DFT results

crystal & case & theory & electronic DOS in a window of about ±0.4 eV centered on the Fermi energy [states/eV per atom] \\
\hline
famatinite-type Cu3AsSe4 & point defect P_{Cu} (site 2 of 2), 1 out of 12 & AM05 & 0.400 \\